First-principles data

hybrid DFT (HSE06) predicts that the (201̄) facet of brannerite-type zinc metavanadate (space group C2/m) (O-terminated, with V beneath, from the bulk band edges) has a VBM depth below vacuum of 9.71 eV.

r²SCAN+U predicts that the (100) facet of CoO₈P₂Sr₂ (space group P2₁/c) (SrO-terminated, with O beneath, from the bulk band edges) has a VBM depth below vacuum of 5.59 eV.